DFT results

HfZr2TiSe8 [P3m1], Sc substituting for Zr (site 1 of 2), 1 in 8 by r2SCAN+rVV10 -> substitution energy E_sub 0.17 eV
SnSiTe3 [P-1], point defect Sb_Sn, sublattice concentration 1/6 by HSE06 (remark: doubtful: it includes the strain energy of another functional's geometry) -> substitution energy E_sub 0.67 eV
InGa5P6 [Pm], neutral point defect Li_i, 24-atom host supercell by r2SCAN+D3(BJ)-ATM -> theoretical widest gap in the density of states around E_F 1.687 eV, theoretical gap between the highest occupied and lowest unoccupied levels 0.000 eV
ZrOsAs [P31m], neutral C interstitial, 27-atom cell by HSE06 -> density of electronic states g(E) within roughly 0.4 eV on either side of the Fermi level 0.259 states/eV per atom
Co2Pt2Cu(010) slab [Imm2], t_film = 5.4 Å by r²SCAN -> density of electronic states g(E) within roughly 0.2 eV on either side of the Fermi level 0.743 states/eV per atom, spin polarization near the Fermi level -44.89 %, largest single-site spin moment (m_max) 2.213 Bohr magnetons
Hf4O, (010) film, ~14 Å thick, outermost Hf replaced by Zr by PBEsol -> density of electronic states g(E) within roughly 0.2 eV on either side of the Fermi level 0.820 states/eV per atom
Ir7Rh3(010) slab [C2/m], t_film = 5.7 Å by HSE03 -> density of electronic states g(E) within roughly 0.2 eV on either side of the Fermi level 1.069 states/eV per atom
Ca2LaInS4 [P2/m] by MACE-MPA-0+D3(BJ) (machine-learned potential) -> compression modulus 40 GPa
Ba2Zn4InGe3 [P-4m2], Si substituting for In, 1 in 4 by r²SCAN -> lattice parameter a 4.509 Å, unit-cell parameter c 10.88 Å, mean dopant–neighbour distance over the 4 closest atoms 2.582 Å, relative variation of the volume per atom -1.180 %
Mo2CrMn3 [R-3m], neutral Mo-on-Mn antisite, 24-atom cell, from the pure elements by SevenNet-0 (machine-learned potential) -> formation enthalpy 0.56 eV
Zr4AuGaN2(11-20) slab [P-6m2], t_film = 8.1 Å by PET-OMAD-S (machine-learned potential) -> surface energy 1.82 J/m2
MgBeSi2As3P [P1] by HSE06 -> theoretical E_gap 1.76 eV
P-Ti3AlC by MS-B86bl -> density of electronic states g(E) within roughly 0.4 eV on either side of the Fermi level 0.644 states/eV per atom
InGaAl5P7 [R3m] by HSE06 -> theoretical widest gap in the density of states around E_F 1.778 eV, theoretical gap between the highest occupied and lowest unoccupied levels 1.778 eV
Cr2NiB2 [Immm] by TM -> density of electronic states g(E) within roughly 0.2 eV on either side of the Fermi level 0.564 states/eV per atom
Sc6MnAs2, (10-10) film, film thickness ~12 Å, plane indexed on the ordered lattice, Hf replacing the outermost Sc atoms by PBEsol -> density of electronic states g(E) within roughly 0.2 eV on either side of the Fermi level 0.967 states/eV per atom, spin polarization near the Fermi level 4.22 %, largest single-site spin moment (m_max) 0.123 Bohr magnetons